First-principles data

| Crystal | Symmetry | Theory | Remark | Mixing enthalpy with respect to Cm Si₂C₃ and Cm Ge₂C₃ [meV per atom] |
|---|---|---|---|---|
| SiGeC₃ | Cm, No. 8 | optB86b-vdW | doubtful: it includes the strain energy of another functional's geometry | -1.239 |
| ordered Si₁.₅Ge₀.₅C₃ | Cm, No. 8 | HSE06 | doubtful: it includes the strain energy of another functional's geometry | -9.101 |